DFT results

Ta((CH3)3CN)(N(CH3)2) adsorbed on N-terminated ε-TaN(10-11) by optB88-vdW//rev-vdW-DF2 (remark: the same calculation in rev-vdW-DF2 missed its lab check) -> formation energy (against Ta(s), CH4(g), NH3(g) and H2(g)) 1.21 eV
CH adsorbed on Si-terminated CoSi2(111) precovered with 16.1 Si per nm², 1.12 nm² cell by RPBE//rev-vdW-DF2 (remark: the same calculation in rev-vdW-DF2 missed its lab check on clean surfaces) -> formation energy (against CH4(g) and H2(g)) 2.75 eV, change in adsorption energy from the clean surface (positive if weaker) 0.44 eV
atomic N adsorbed on Mo(110) precovered with 12.5 NH per nm², 1.12 nm² cell by r2SCAN+rVV10//rev-vdW-DF2 (remark: the same calculation in rev-vdW-DF2 missed its lab check on clean surfaces) -> formation energy (against NH3(g) and H2(g)) -0.32 eV, change in adsorption energy from the clean surface (positive if weaker) 0.63 eV
surface-bound BO on aluminum-terminated Al₃Ti(110) by rev-vdW-DF2 (remark: this method missed its lab check) -> formation energy (against BH3(g), H2O(g) and H2(g)) -1.94 eV
Ru(CO)₂ on Ru(101̄1) by r2SCAN+rVV10//rev-vdW-DF2 (remark: the same calculation in rev-vdW-DF2 missed its lab check) -> formation energy (against Ru(s), CH4(g), H2O(g) and H2(g)) 2.24 eV
CHCHC on a C54 TiSi₂(131) surface terminated by both Si and Ti atoms (indexed with a < b < c) by optB88-vdW//rev-vdW-DF2 (remark: the same calculation in rev-vdW-DF2 missed its lab check) -> formation energy (against CH4(g) and H2(g)) 3.00 eV
CH3NHC adsorbed on Rh(111) by rev-vdW-DF2 (remark: this method missed its lab check) -> formation energy (against CH4(g), NH3(g) and H2(g)) 1.27 eV
incorporated water (one molecule, as H2O or two hydroxyls) in low-density InGaZnO₄ glass (ρ = 5.53 g·cm⁻³), at a site beside a void where it rests at charge 0 as two hydroxyls, with O bonded to Ga at 1.97 Å, In at 2.15 Å, and O bonded to Ga at 1.93 Å, In at 2.16 Å, Fermi level at the conduction band minimum, against water vapour by DFT-r2SCAN (remark: a learned potential made the glass; not checked against measurements, and a related check on crystals missed; without dispersion; one site in one model) -> formation energy (charge 0) -0.95 eV
Ni(cyclo[C(CHCH3)CHCHCHCH]) adsorbed on Ni-terminated δ-Ni2Si(100) (axes b < a < c) by r2SCAN+rVV10//rev-vdW-DF2 (remark: the same calculation in rev-vdW-DF2 missed its lab check) -> formation energy (against Ni(s), CH4(g) and H2(g)) 5.89 eV
F occupying the oxygen site in amorphous 3:1:2 In-Ga-Zn oxide, O site with original O–In bond lengths of 2.08, 2.16, 2.20 and 2.28 Å, E_F at the CBM, referenced to ½F₂ and ½O₂ by DD-PBE0 (remark: a learned potential made the glass; not checked against measurements; one site in one model) -> formation energy (charge +1) -0.22 eV, formation energy (charge -1) 0.35 eV
CCCC/NiAl(110) with mixed Al/Ni termination by RPBE//rev-vdW-DF2 (remark: the same calculation in rev-vdW-DF2 missed its lab check) -> formation energy (against CH4(g) and H2(g)) 9.33 eV
F occupying the oxygen site in amorphous 5:1:3 In-Ga-Zn oxide, parent site O, CN = 4: Zn 2.06 Å, In 2.09 Å, In 2.12 Å, In 2.46 Å, Fermi level: CBM, references: ½F₂, ½O₂ by HSE06 (relaxed in HSE06) (remark: a learned potential made the glass; not checked against measurements; one site in one model) -> formation energy (charge +1) -1.40 eV, formation energy (charge -1) 0.29 eV
CH3C(CH2)N adsorbed on W(110) by optB88-vdW//rev-vdW-DF2 (remark: the same calculation in rev-vdW-DF2 missed its lab check) -> formation energy (against CH4(g), NH3(g) and H2(g)) 0.63 eV
CoO(EtCp) adsorbed on Co(0001) by RPBE//rev-vdW-DF2 (remark: the same calculation in rev-vdW-DF2 missed its lab check) -> formation energy (against Co(s), CH4(g), H2O(g) and H2(g)) 8.14 eV
Cl occupying the oxygen site in amorphous 2:3:1 In-Ga-Zn oxide, O site, originally CN = 4 with r(O–Ga) = 1.87, 2.04 Å and r(O–In) = 2.26, 2.41 Å, E_C − E_F = 0, w.r.t. ½Cl₂ and ½O₂ by HSE06 (relaxed in HSE06) (remark: a learned potential made the glass; not checked against measurements; one site in one model; may include the glass's own relaxation) -> formation energy (charge +1) 2.11 eV, formation energy (charge -1) 3.64 eV
surface-bound CH₃NC(CH₂)N on silicon-terminated NiSi₂(111) by rev-vdW-DF2 (remark: this method missed its lab check) -> formation energy (against CH4(g), NH3(g) and H2(g)) 3.21 eV
N on O's site in amorphous In-Zn oxide (In:Zn = 2:1), mean over 6 sites with 4 In around the defect's anion, Fermi level at the conduction band minimum, against ½N2 and ½O2 by DFT-HSE06 (remark: a learned potential made the glass; not checked against measurements, and a related check on crystals missed) -> formation energy (charge -1) 4.47 eV
an O vacancy holding one H in amorphous Ga-Zn oxide (Ga:Zn = 1:2), mean over sites, Fermi level at the conduction band minimum, against ½O2 and ½H2 by DFT-HSE06 (remark: a learned potential made the glass; not checked against measurements) -> formation energy (charge +1) 3.54 eV
AlF2 adsorbed on Ir(111) by optB88-vdW//rev-vdW-DF2 (remark: the same calculation in rev-vdW-DF2 missed its lab check) -> formation energy (against Al(s), HF(g) and H2(g)) -4.43 eV
Al(C2H5)F adsorbed on Al/Rh-terminated RhAl(110) by optB88-vdW//rev-vdW-DF2 (remark: the same calculation in rev-vdW-DF2 missed its lab check) -> formation energy (against Al(s), CH4(g), HF(g) and H2(g)) -2.00 eV
Mo(NH2)Cl5 adsorbed on Mo/N-terminated β-Mo2N(001) by r2SCAN+rVV10//rev-vdW-DF2 (remark: the same calculation in rev-vdW-DF2 missed its lab check; may include the slab's own magnetism) -> formation energy (against Mo(s), HCl(g), NH3(g) and H2(g)) -7.11 eV
SiH2SiH2 adsorbed on Si-terminated ZrSi2(021) (axes c < a < b) by rev-vdW-DF2 (remark: this method missed its lab check) -> formation energy (against SiH4(g) and H2(g)) -1.99 eV
self-trapped holes (a peroxide at charge +2) in amorphous In2O3, on atoms within a few Å of an O site at the top of the valence band, originally bonded to In at 2.09 Å, In at 2.15 Å, In at 2.25 Å, Fermi level at the conduction band minimum, against the perfect film by HSE06 (relaxed in HSE06) (remark: a learned potential made the glass; not checked against measurements, and a related check on crystals missed; one site in one model) -> formation energy (charge +2) 2.08 eV
HfN (Fm3̄m), v_{N} (q = 0) by RPBE on r2SCAN geometries (remark: not checked against measurements) -> formation energy (against N2) 2.54 eV